Simulation summary

According to SevenNet-l3i5 (machine-learned potential), silver on the palladium site in CsCl-type LiPd (1 in 16) has a substitutional energy of 0.3 eV.